{"compound": "Ti2Zr4N3", "space_group": "Cm", "method": "HSE", "calculated energy gap [eV]": 0.00}
{"compound": "BaSrMgAs2", "space_group": "Cmc21", "system": "at 2 GPa", "method": "LDA", "calculated energy gap [eV]": 0.76}
{"compound": "Sc2AlN3", "space_group": "Pmmm", "method": "HSE", "calculated energy gap [eV]": 1.45}
{"compound": "orthorhombic Al3 Co2 Mn1", "space_group": "Cmmm, no. 65", "method": "HSE", "remark": "not the ground state", "calculated energy gap [eV]": 0.00}
{"compound": "hexagonal Ba1 Ca3 O4", "space_group": "P6₃/mmc, no. 194", "method": "CAM-B3LYP", "calculated energy gap [eV]": 6.57}
{"compound": "tetragonal Bi3 O2 S3", "space_group": "I4/mmm, no. 139", "system": "+1.5% uniaxial strain parallel to [100]", "method": "HISS", "calculated energy gap [eV]": 0.91}
{"compound": "orthorhombic Cl4 S1 Se3 Y4", "space_group": "Fmm2, no. 42", "method": "rVV10", "calculated energy gap [eV]": 2.28}
{"compound": "cubic Ir1 Si1 Ta1", "space_group": "F-43m, no. 216", "system": "biaxially strained by -1.5% in the (001) plane", "method": "HSE", "calculated energy gap [eV]": 1.14}
{"compound": "trigonal Cd1 Mg1 Mn4 Te6", "space_group": "P3m1, no. 156", "method": "HSEsol", "remark": "not the ground state", "calculated energy gap [eV]": 1.73}
{"compound": "monoclinic Ag1 Cu1 Sn1", "space_group": "Cc, no. 9", "method": "HSE", "calculated energy gap [eV]": 0.00}
{"compound": "L12 TaRh₃", "system": "-1.2% uniaxial strain parallel to [110]", "method": "r²SCAN", "calculated energy gap [eV]": 0.00}
{"compound": "rhombohedral As3 Ga2 In2 P1", "space_group": "R3m, no. 160", "method": "HSEsol", "calculated energy gap [eV]": 0.48}
{"compound": "CdZn3Te4", "space_group": "P-4m2", "system": "+0.8% biaxial strain in the (001) plane", "method": "CAM-B3LYP", "calculated energy gap [eV]": 4.33}
{"compound": "tetragonal Rh1 Ti2", "space_group": "I4/mmm, no. 139", "method": "LAK", "calculated energy gap [eV]": 0.00, "observed": "Rh1 Ti2 (phase not stated): band gap = 0 eV (a metal, no gap)"}
{"compound": "cubic Pb1 Se2", "space_group": "Pa-3, no. 205", "system": "+2.4% (111) biaxial strain, out-of-plane dimension fixed", "method": "HSE", "calculated energy gap [eV]": 1.10}
{"compound": "Cd2ZrO4", "space_group": "Pbam", "system": "on the lattice of Ca2ZrO4", "method": "HSE", "calculated energy gap [eV]": 2.83}
{"compound": "cubic Al1 Fe1 Mn1 W1", "space_group": "F-43m, no. 216", "system": "+2% (001) biaxial strain, out-of-plane dimension fixed", "method": "r²SCAN", "calculated energy gap [eV]": 0.00}
{"compound": "KSc2BiO6", "space_group": "R3", "system": "at 8 GPa", "method": "HSE", "calculated energy gap [eV]": 3.18}
{"compound": "tetragonal Cd1 Hg1 Mg1 S3", "space_group": "P-4m2, no. 115", "method": "DD-r2SCANH", "calculated energy gap [eV]": 2.42}
{"compound": "SrPdSb", "space_group": "P-6m2", "system": "+1% uniaxial strain along [1-100]", "method": "LDA", "calculated energy gap [eV]": 0.00}
{"compound": "rhombohedral C2 Ta2 V1", "space_group": "R-3m, no. 166", "method": "rev-vdW-DF2", "calculated energy gap [eV]": 0.00}
{"compound": "SrSnS2", "space_group": "R-3m", "system": "on the lattice of SrPbS2", "method": "LDA", "calculated energy gap [eV]": 1.21}
{"compound": "cubic Li3 N1", "space_group": "Pm-3m, no. 221", "system": "-1% uniaxial strain parallel to [001]", "method": "HSE", "calculated energy gap [eV]": 1.67, "observed": "unstrained Li3 N1 (P6/mmm): band gap = 2.2 eV (300 K)"}
{"compound": "trigonal C2 Ta1 W1", "space_group": "P-3m1, no. 164", "system": "in the TiTaC₂ lattice", "method": "r2SCAN+rVV10", "calculated energy gap [eV]": 0.00}
{"compound": "rhombohedral Mo2 Ti3", "space_group": "R-3m, no. 166", "system": "+2% (0001) biaxial strain, out-of-plane dimension fixed", "method": "HISS", "calculated energy gap [eV]": 0.00}
{"compound": "Ba2AuBi", "space_group": "Fm-3m", "system": "on the lattice of Ba2AuSb", "method": "HSE", "calculated energy gap [eV]": 0.76}
{"compound": "trigonal Hg1 S6 Te2 Zn7", "space_group": "P3m1, no. 156", "system": "biaxially strained by +2% in the (0001) plane", "method": "WC", "calculated energy gap [eV]": 0.34}
{"compound": "monoclinic Cd1 Hg1 S3 Se1 Zn2", "space_group": "Pm, no. 6", "system": "biaxially strained by +2.4% in the (001) plane", "method": "GLLB-SC", "calculated energy gap [eV]": 1.35}
{"compound": "rhombohedral Br2 H1 K1", "space_group": "R-3m, no. 166", "system": "-1.2% uniaxial strain parallel to [1-100]", "method": "TASK", "calculated energy gap [eV]": 7.33}
{"compound": "monoclinic As3 Be2 P1 Sn2", "space_group": "C2, no. 5", "method": "HSE", "calculated energy gap [eV]": 1.36}
{"compound": "hexagonal Cu1 Ga1 Mn1", "space_group": "P6₃/mmc, no. 194", "method": "HSE", "calculated energy gap [eV]": 0.00}
{"compound": "orthorhombic Al2 As2 Ga3 P3", "space_group": "Imm2, no. 44", "method": "B3PW91", "calculated energy gap [eV]": 2.51}